Computed values

Crystal & Symmetry & Theory & Atomic volume [Å³ per atom] \\
\hline
hexagonal FeNi$_{9}$ & No. 187 & EAM (force field) & 11.0 \\